First-principles data

1. Al5As5In2Sb2 (Cm), tin-on-indium substitution (Sn_{In}) (site 2 of 2), 1/6 substitution: PBEsol (remark: doubtful) substitution energy 0.9 eV
2. AgCuIn4 (Cccm), neutral indium on the silver site (In_{Ag}), supercell size: 36 atoms, reference: pure elements: LDA (remark: doubtful: it includes the strain energy of another functional's geometry) defect formation energy 0.5 eV
3. Heusler Co2MnGa (Fm-3m), Ir substituting for Ga, 1 in 8: MACE-MPA-0 (machine-learned potential) substitution energy 1.7 eV
4. CuGa4Y5 (110) surface (P4/mmm), thickness t = 4.9 Å: HSE06 computed band gap 0.0 eV
5. IrTiV2 (110) surface (Ama2), thickness t = 5.9 Å: r2SCAN+SOC (remark: doubtful: it includes the strain energy of another functional's geometry) surface energy 3.1 J/m2
6. Al10CoNi3Ti2 (Amm2): rMS-RPBEl (remark: doubtful: it includes the strain energy of another functional's geometry) energy of mixing from TiNi2Al5 and TiCo2Al5 in the I4/mmm structure 1.611 meV/atom
7. PtIn5 (I4/mcm), neutral Pt vacancy, 24-atom cell: r2SCAN+SOC density of states within about 0.4 eV of the Fermi level 0.322 states/eV per atom
8. MoV2 (110) surface (I4/mmm), thickness t = 12.8 Å: r2SCAN+SOC surface energy 2.7 J/m2
9. CsPb2F5 (I4/mmm), (100) surface, 7.1 Å film: HSEsol (remark: doubtful: the cell's symmetry or starting geometry may have kept it from a lower structure) electron affinity 1.9 eV
10. AuCsSe3 (001) surface (C2/c), thickness t = 10.6 Å: r2SCAN+rVV10 ionization energy 5.2 eV
11. NbSnZr (001) surface (I4/mmm), thickness t = 15.4 Å: HSE06 work function 3.5 eV
12. HfIn2Pd (P4/mmm), germanium-on-indium substitution (Ge_{In}), 1/16 substitution: PET-OMAD-S (machine-learned potential) substitution energy 0.1 eV